Calculated properties

| Crystal | System | Functional | Remark | Position of the band's lowest-lying mode in the harmonic approximation [1/cm] | Position of the band's highest-lying mode in the harmonic approximation [1/cm] | Harmonic IR band position for out-of-plane polarization [1/cm] | Harmonic frequency for in-plane polarization [1/cm] |
|---|---|---|---|---|---|---|---|
| α-cristobalite SiO2(101) with 4.9 single silanols per nm² | band of the bend of OH bonded to Si (mixed with the Si-O stretch of OH bonded to Si; motion of the slab's own bonds; the lower in wavenumber of 2 such; 4 modes per cell) at the reacting site before the step O-MoOCl3* + NH3 → O-MoOCl2(NH2)* + HCl (earlier: MoOCl4 binds at O-H and loses Cl as HCl), 1.6 nm² cell | r2SCAN+rVV10 | such values missed their lab check in r2SCAN+rVV10 | 865 | 906 | 902 | 881 |